First-principles data

compound	space group	system	method	remark	surface energy γ [J/m^2]	experimental value
CaMgF4	Cmmm	(010) surface, 14.3 Å film	LAK	doubtful: it includes the strain energy of another functional's geometry	0.70	-
La2 O2 Se1(11-20)	P-3m1, no. 164	4.0 Å thin film	DFT (PBE)	doubtful: it includes the strain energy of another functional's geometry	0.72	-
Ge1 Se1 Sn1 Te1(11-20)	R3m, no. 160	4.2 Å thin film	DFT (PBE)	doubtful: it includes the strain energy of another functional's geometry	0.14	-
B2 C1 Ni2 Y1(100)	I4/mmm, no. 139	3.5 Å thin film	PET-OMat-S (machine-learned potential)	-	1.99	-
InGaS3	R3c	(11-20) surface, 9.5 Å film	DFT (PBEsol)	-	0.44	-
Cu2Al3	P-3m1	(0001) surface, 10.0 Å film	SevenNet-l3i5 (machine-learned potential)	-	1.24	-
chalcopyrite ZnSiP2(110)	-	5.7 Å thin film	SevenNet-0 (machine-learned potential)	-	0.65	-
AlSb	I-4m2	(100) surface, 21.7 Å film	rev-vdW-DF2	doubtful: it includes the strain energy of another functional's geometry	0.57	-
Ag2 Ni1 Sn1(100)	P4/nmm, no. 129	4.2 Å thin film	WC	doubtful: it includes the strain energy of another functional's geometry	1.09	-
rutile MoO2(001)	P42/mnm, no. 136	6.7 Å thin film	DFT (r2SCAN)	-	1.57	-
TiSnS4	Imma	(110) surface, 12.5 Å film	DFT (r2SCAN)	doubtful: it includes the strain energy of another functional's geometry	0.34	-
B1 Ta1(001)	Fm-3m, no. 225	13.8 Å thin film	DFT (PBEsol)	doubtful: it includes the strain energy of another functional's geometry	2.46	-
B3 N2 P1(010)	Cm, no. 8	6.7 Å thin film	MACE-MPA-0 (machine-learned potential)	doubtful	1.73	-
face-centered cubic Li(001)	-	17.2 Å thin film	MEAM (force field)	-	0.41	-
Pd1 S1 Se1(010)	Pca21, no. 29	17.6 Å thin film	DFT (PBE)	doubtful: it includes the strain energy of another functional's geometry	0.45	-
9R-ZnS(11-20)	-	3.7 Å thin film	DFT (PBE)	-	0.38	-
Pb5Se2Te3	C2/m	(010) surface, 9.5 Å film	DFT (PBEsol)	-	0.28	-
hcp Co(0001)	-	10.1 Å thin film	MEAM (force field)	-	2.10	Co (β (HCP), P63/mmc): mean surface energy = 2.1 J/m²
PbSb2O6-type CaSb2O6(11-20)	-	10.5 Å thin film	DFT (PBE)	doubtful: it includes the strain energy of another functional's geometry	1.25	-
perovskite YTiO3(001)	-	10.4 Å thin film	MACE-MPA-0 (machine-learned potential)	-	0.99	-
Ag1 Cu2 Ni1(010)	P21/m, no. 11	5.3 Å thin film	EAM (force field)	-	1.42	-
Pd5 Ti3(110)	P4/mmm, no. 123	11.7 Å thin film	DFT (PBE)	-	1.49	-
Ag1 Zr2(001)	I4/mmm, no. 139	17.9 Å thin film	PET-MAD-S 1.6 (machine-learned potential)	-	2.54	-
ordered RuP0.5Sb0.5(100)	Pmn21, no. 31	4.7 Å thin film	DFT (PBE)	-	1.26	-